DFT results

r2SCAN run on Cs3SbF6 (R3) finished: energy of formation = -2.80 eV per atom
optB88-vdW run on ZrTeS4 (P2/m) finished: energy of formation = -1.05 eV per atom
PBEsol run on WMo2 (Fmmm) finished: energy of formation = 0.00 eV per atom
PET-OMat-S (machine-learned potential) run on Co8MoCr (P4/m) finished: energy of formation = 0.06 eV per atom
r2SCAN run on TiW2MoSi8 (Pmmm) finished: energy of formation = -0.37 eV per atom
PET-OMAD-S (machine-learned potential) run on Bi5Al2Ga3 (I-4m2) finished: energy of formation = 0.08 eV per atom
r2SCAN+D3(BJ) run on Al2Ga3N4P (R3m) finished: energy of formation = -0.82 eV per atom
OFR2 run on Co4Nb3TaGe4 (P-43m) finished: energy of formation = -0.57 eV per atom